Calculations on Cr diffusing interstitially in 4H-carborundum (path: the lowest for long-range travel within one plane, charge 0) with r2SCAN (remark: a change of spin could lower the barrier; a rival form or path lies close; the supercell may bias an open shell's anisotropy; a doubtful electronic state; not checked against measurements) yield an energy barrier to migration with the cell volume changed hydrostatically by -1.5% of 3.365 eV, an energy barrier to migration with the cell volume changed hydrostatically by +1.5% of 2.949 eV, a migration energy at -1% strain under uniaxial stress along [100], most favorable orientation of 3.099 eV and a migration energy at +1% strain under uniaxial stress along [100], most favorable orientation of 3.138 eV.

With PBEsol, we obtain for H diffusing interstitially in CaF2-type cobalt disilicide (path: the lowest for long-range travel) (remark: not checked against measurements) an energy barrier to migration with the cell volume changed hydrostatically by -1.5% of 0.328 eV, an energy barrier to migration with the cell volume changed hydrostatically by +1.5% of 0.283 eV, a diffusion barrier with -2% equibiaxial strain applied in the (001) plane (most favourable orientation) of 0.133 eV, a diffusion barrier with +2% equibiaxial strain applied in the (001) plane (most favourable orientation) of 0.273 eV, a migration energy at -1% strain under uniaxial stress along [100], most favorable orientation of 0.303 eV and a migration energy at +1% strain under uniaxial stress along [100], most favorable orientation of 0.236 eV.

With r2SCAN, we obtain for C diffusing interstitially in cubic yttrium sesquioxide (path: the lowest for long-range travel, charge +4) (remark: a rival form or path lies close; not checked against measurements) an energy barrier to migration with the cell volume changed hydrostatically by -1.5% of 1.998 eV, an energy barrier to migration with the cell volume changed hydrostatically by +1.5% of 2.088 eV, a diffusion barrier with -2% equibiaxial strain applied in the (001) plane (most favourable orientation) of 1.884 eV, a diffusion barrier with +2% equibiaxial strain applied in the (001) plane (most favourable orientation) of 1.904 eV, a migration energy at -1% strain under uniaxial stress along [110], most favorable orientation of 1.993 eV and a migration energy at +1% strain under uniaxial stress along [110], most favorable orientation of 2.043 eV.

Calculations on He diffusing interstitially in ferroelectric orthorhombic hafnium(IV) oxide (path: the lowest for long-range travel along one line, charge 0) with r2SCAN (remark: a rival form or path lies close; not checked against measurements) yield an energy barrier to migration with the cell volume changed hydrostatically by -1.5% of 1.524 eV, an energy barrier to migration with the cell volume changed hydrostatically by +1.5% of 1.339 eV, an activation energy for migration under -2% biaxial strain in the (001) plane of 1.752 eV, an activation energy for migration under +2% biaxial strain in the (001) plane of 1.067 eV, a migration energy at -1% strain under uniaxial stress along [100] of 1.512 eV and a migration energy at +1% strain under uniaxial stress along [100] of 1.362 eV.

Calculations on Li diffusing interstitially in bixbyite scandium sesquioxide (path: the lowest for long-range travel, charge +1) with r2SCAN (remark: a rival form or path lies close; not checked against measurements) yield an energy barrier to migration with the cell volume changed hydrostatically by -1.5% of 0.536 eV, an energy barrier to migration with the cell volume changed hydrostatically by +1.5% of 0.532 eV, a diffusion barrier with -2% equibiaxial strain applied in the (001) plane (most favourable orientation) of 0.523 eV, a diffusion barrier with +2% equibiaxial strain applied in the (001) plane (most favourable orientation) of 0.518 eV, a migration energy at -1% strain under uniaxial stress along [110], most favorable orientation of 0.510 eV and a migration energy at +1% strain under uniaxial stress along [110], most favorable orientation of 0.519 eV.

With r2SCAN, we obtain for Au diffusing interstitially in monoclinic zirconium(IV) oxide (P2_1/c, monoclinic) (path: the lowest for long-range travel within one plane, charge +3) (remark: a rival form or path lies close; not checked against measurements) an energy barrier to migration with the cell volume changed hydrostatically by -1.5% of 4.119 eV, an energy barrier to migration with the cell volume changed hydrostatically by +1.5% of 3.408 eV, an activation energy for migration under -2% biaxial strain in the (001) plane of 3.297 eV, an activation energy for migration under +2% biaxial strain in the (001) plane of 3.939 eV, a migration energy at -1% strain under uniaxial stress along [100] of 3.820 eV and a migration energy at +1% strain under uniaxial stress along [100] of 3.709 eV.

With r2SCAN, we obtain for P migration by the interstitial mechanism in wurtzite BeO (P63mc) (path: the lowest for long-range travel, charge -1) (remark: a rival form or path lies close; not checked against measurements) an energy barrier to migration with the cell volume changed hydrostatically by -1.5% of 1.070 eV, an energy barrier to migration with the cell volume changed hydrostatically by +1.5% of 1.032 eV, an activation energy for migration under -2% biaxial strain in the (001) plane of 1.142 eV, an activation energy for migration under +2% biaxial strain in the (001) plane of 0.886 eV, a migration energy at -1% strain under uniaxial stress along [100], most favorable orientation of 1.079 eV and a migration energy at +1% strain under uniaxial stress along [100], most favorable orientation of 1.055 eV.

With r2SCAN, we obtain for Zn diffusing interstitially in elemental silicon-I (path: the lowest for long-range travel, charge 0) (remark: this method missed its lab check) an energy barrier to migration with the cell volume changed hydrostatically by -1.5% of 0.908 eV, an energy barrier to migration with the cell volume changed hydrostatically by +1.5% of 0.872 eV, a diffusion barrier with -2% equibiaxial strain applied in the (001) plane (most favourable orientation) of 0.896 eV, a diffusion barrier with +2% equibiaxial strain applied in the (001) plane (most favourable orientation) of 0.815 eV, a migration energy at -1% strain under uniaxial stress along [110], most favorable orientation of 0.847 eV and a migration energy at +1% strain under uniaxial stress along [110], most favorable orientation of 0.816 eV.

Calculations on As migration by the interstitial mechanism in rutile SnO2 (P42/mnm) (path: the lowest for long-range travel, charge +3) with r2SCAN (remark: depends on the cell's size; a rival form or path lies close; not checked against measurements) yield an energy barrier to migration with the cell volume changed hydrostatically by -1.5% of 1.612 eV, an energy barrier to migration with the cell volume changed hydrostatically by +1.5% of 1.655 eV, an activation energy for migration under -2% biaxial strain in the (001) plane of 1.128 eV, an activation energy for migration under +2% biaxial strain in the (001) plane of 2.124 eV, a migration energy at -1% strain under uniaxial stress along [100], most favorable orientation of 1.647 eV and a migration energy at +1% strain under uniaxial stress along [100], most favorable orientation of 1.742 eV.

Calculations on In diffusing interstitially in diamond-cubic germanium (path: the lowest for long-range travel, charge +1) with r2SCAN (remark: a rival form or path lies close; this method missed its lab check) yield an energy barrier to migration with the cell volume changed hydrostatically by -1.5% of 1.253 eV, an energy barrier to migration with the cell volume changed hydrostatically by +1.5% of 1.174 eV, a diffusion barrier with -2% equibiaxial strain applied in the (001) plane (most favourable orientation) of 1.252 eV, a diffusion barrier with +2% equibiaxial strain applied in the (001) plane (most favourable orientation) of 1.123 eV, a migration energy at -1% strain under uniaxial stress along [110], most favorable orientation of 1.213 eV and a migration energy at +1% strain under uniaxial stress along [110], most favorable orientation of 1.179 eV.

With r2SCAN, we obtain for Cu diffusing interstitially in Si2N2O (disilicon dinitride oxide) (Cmc2_1, orthorhombic) (path: the lowest for long-range travel along one line, charge +1) (remark: a rival form or path lies close; not checked against measurements) an energy barrier to migration with the cell volume changed hydrostatically by -1.5% of 0.337 eV, an energy barrier to migration with the cell volume changed hydrostatically by +1.5% of 0.173 eV, an activation energy for migration under -2% biaxial strain in the (001) plane of 0.501 eV, a migration energy at -1% strain under uniaxial stress along [100] of 0.258 eV and a migration energy at +1% strain under uniaxial stress along [100] of 0.238 eV.

Calculations on Sn migration by the interstitial mechanism in wurtzite AlN (P63mc) (path: the lowest for long-range travel within one plane, charge 0) with r2SCAN (remark: depends on the cell's size; a rival form or path lies close; not checked against measurements) yield an energy barrier to migration with the cell volume changed hydrostatically by -1.5% of 1.364 eV, an energy barrier to migration with the cell volume changed hydrostatically by +1.5% of 1.337 eV, an activation energy for migration under -2% biaxial strain in the (001) plane of 0.805 eV, an activation energy for migration under +2% biaxial strain in the (001) plane of 1.726 eV, a migration energy at -1% strain under uniaxial stress along [100], most favorable orientation of 1.315 eV and a migration energy at +1% strain under uniaxial stress along [100], most favorable orientation of 1.426 eV.

With r2SCAN, we obtain for F diffusing interstitially in low quartz (silicon(IV) oxide) (path: the lowest for long-range travel along one line, charge -1) (remark: a rival form or path lies close; not checked against measurements) an energy barrier to migration with the cell volume changed hydrostatically by -1.5% of 0.230 eV, an energy barrier to migration with the cell volume changed hydrostatically by +1.5% of 0.267 eV, an activation energy for migration under -2% biaxial strain in the (001) plane of 0.169 eV, a migration energy at -1% strain under uniaxial stress along [100], most favorable orientation of 0.229 eV and a migration energy at +1% strain under uniaxial stress along [100], most favorable orientation of 0.293 eV.

With r2SCAN, we obtain for Cl migration by the interstitial mechanism in beta-Ga2O3 (C2/m) (path: the lowest for long-range travel along one line, charge +1) (remark: a rival form or path lies close; not checked against measurements) an energy barrier to migration with the cell volume changed hydrostatically by -1.5% of 0.243 eV, an energy barrier to migration with the cell volume changed hydrostatically by +1.5% of 0.312 eV, an activation energy for migration under +2% biaxial strain in the (001) plane of 0.289 eV, a migration energy at -1% strain under uniaxial stress along [100] of 0.348 eV and a migration energy at +1% strain under uniaxial stress along [100] of 0.210 eV.

With r2SCAN, we obtain for Ti diffusing interstitially in diamond (carbon) (path: the lowest for long-range travel, charge 0) (remark: this method missed its lab check) an energy barrier to migration with the cell volume changed hydrostatically by -1.5% of 1.533 eV, an energy barrier to migration with the cell volume changed hydrostatically by +1.5% of 1.522 eV, a diffusion barrier with -2% equibiaxial strain applied in the (001) plane (most favourable orientation) of 1.501 eV, a diffusion barrier with +2% equibiaxial strain applied in the (001) plane (most favourable orientation) of 1.477 eV, a migration energy at -1% strain under uniaxial stress along [110], most favorable orientation of 1.647 eV and a migration energy at +1% strain under uniaxial stress along [110], most favorable orientation of 1.639 eV.

Calculations on N diffusing interstitially in hafnon (hafnium(IV) silicate) (path: the lowest for long-range travel along one line, charge -3) with r2SCAN (remark: a rival form or path lies close; not checked against measurements) yield an energy barrier to migration with the cell volume changed hydrostatically by -1.5% of 1.560 eV, an energy barrier to migration with the cell volume changed hydrostatically by +1.5% of 1.772 eV, an activation energy for migration under -2% biaxial strain in the (001) plane of 1.345 eV, an activation energy for migration under +2% biaxial strain in the (001) plane of 1.919 eV, a migration energy at -1% strain under uniaxial stress along [100], most favorable orientation of 1.595 eV and a migration energy at +1% strain under uniaxial stress along [100], most favorable orientation of 1.733 eV.

Calculations on Ti-vacancy-assisted migration of Ti-site Si in alpha-titanium (P6_3/mmc, hexagonal) (path: the lowest for long-range travel within one plane) with PBEsol (remark: a rival form or path lies close; this method missed its lab check) yield an energy barrier to migration with the cell volume changed hydrostatically by -1.5% of 1.166 eV, an energy barrier to migration with the cell volume changed hydrostatically by +1.5% of 1.097 eV, an activation energy for migration under -2% biaxial strain in the (001) plane of 1.290 eV, an activation energy for migration under +2% biaxial strain in the (001) plane of 0.966 eV, a migration energy at -1% strain under uniaxial stress along [100], most favorable orientation of 1.100 eV and a migration energy at +1% strain under uniaxial stress along [100], most favorable orientation of 1.105 eV.

Calculations on Ir-vacancy-assisted migration of Ir-site Cr in fcc iridium (Fm-3m, cubic) (path: the lowest for long-range travel) with PBEsol (remark: a rival form or path lies close; this method missed its lab check) yield an energy barrier to migration with the cell volume changed hydrostatically by -1.5% of 2.630 eV, an energy barrier to migration with the cell volume changed hydrostatically by +1.5% of 2.412 eV, a diffusion barrier with -2% equibiaxial strain applied in the (111) plane (most favourable orientation) of 2.625 eV, a diffusion barrier with +2% equibiaxial strain applied in the (111) plane (most favourable orientation) of 2.158 eV, a migration energy at -1% strain under uniaxial stress along [100], most favorable orientation of 2.488 eV and a migration energy at +1% strain under uniaxial stress along [100], most favorable orientation of 2.376 eV.

Calculations on C diffusing interstitially in MgO (magnesium monoxide) (Fm-3m, cubic) (path: the lowest for long-range travel, charge +4) with r2SCAN (remark: not checked against measurements) yield an energy barrier to migration with the cell volume changed hydrostatically by -1.5% of 2.717 eV, an energy barrier to migration with the cell volume changed hydrostatically by +1.5% of 2.561 eV, a diffusion barrier with -2% equibiaxial strain applied in the (001) plane (most favourable orientation) of 2.531 eV, a diffusion barrier with +2% equibiaxial strain applied in the (001) plane (most favourable orientation) of 2.109 eV, a migration energy at -1% strain under uniaxial stress along [110], most favorable orientation of 2.616 eV and a migration energy at +1% strain under uniaxial stress along [110], most favorable orientation of 2.433 eV.